First-principles data

[r²SCAN] lithium silver fluoride LiAgF4 [P21/c]: magnetic moment = 0.00 Bohr magnetons per atom
[r²SCAN+rVV10] barium metasilicate [Pbcm]: mean sound velocity (Debye average) = 3.29 km/s, longitudinal sound velocity along the fastest direction = 6.30 km/s, min. single-crystal sound speed (all directions) = 2.45 km/s, acoustic impedance Z (polycrystal) = 26.0 MRayl, κ_min (Cahill, 300 K) = 0.95 W m-1 K-1
[HSE] K2Mg2Si2O7 [P-31m]: computed direct band gap = 7.08 eV
[HSE] α-RuP4 [P21/c]: computed direct band gap = 1.61 eV; vs measured: band gap = 0.38 eV (r, CdP4 type, powder, 300 to 500 K, thermal gap, twice the resistivity activation energy, resistivity vs temperature)
[r²SCAN] hexagonal WC [P-6m2], no spin: mass density = 15.61 g/cm3, cohesive energy (E_coh) = 7.97 eV atom⁻¹, D(E_F) = 0.136 per eV per atom; vs measured: WC (P-6m2): density = 15.77 g/cm³ (X-ray); WC (hexagonal, P-6m2): cohesive energy = 8.31 eV per atom (atomization energy from thermochemical data at 298 K)
[r²SCAN] LiClO4·H2O [P1]: heat of formation = -0.76 eV atom⁻¹; vs measured: LiClO4(H2O)1 (phase not stated): formation enthalpy = -166.6 kcal/mol, or -0.8027 eV/atom (298 K)
[a learned potential, on a structure that the potential relaxed and DFT didn't] manganese vanadium oxide Mn2V3O8 [P63mc]: MLIP-relaxed volume (no DFT relaxation) = 10.89 Å³/atom, ΔE_f with both energy and relaxation from an ML potential instead of DFT = -2.360 eV atom⁻¹, energy relative to competing phases from a machine-learning potential, on a geometry optimized with the potential but not with DFT = 50 meV per atom
[PBEsol+DMFT at 600 K] lithium nickel tungsten oxide Li2NiW2O8 [P-1]: relative spectral weight of the magnetic ions at the poorer edge of that gap = 6 %
[r²SCAN] Lu5NiPb3 [P63/mcm]: heat of formation = -0.55 eV atom⁻¹
[r²SCAN] bismuth manganite [Pnma]: atomic volume = 12.1 Å³/atom
[r²SCAN] barium ferrate [I41/a]: mass density = 4.61 g/cm3, formation energy ΔE_cp relative to the most competing phases = 29 meV per atom, cohesive energy (E_coh) = 4.87 eV atom⁻¹
[r²SCAN+rVV10] CaSn(OH)6 [R3]: atomic volume = 9.5 Å³/atom
[r²SCAN] manganese iron zinc silicide Mn6FeZnSi2 [I4/m]: heat of formation = -0.18 eV atom⁻¹
[r²SCAN+rVV10] PaAsTe [P4/nmm]: heat of formation = -1.02 eV atom⁻¹
[r²SCAN] LiNi2(PO4)2 [Amm2]: magnetic moment = 0.28 Bohr magnetons per atom
[r²SCAN] thallium palladium fluoride Tl5Pd2F13 [I4/mmm]: magnetic moment = 0.00 Bohr magnetons per atom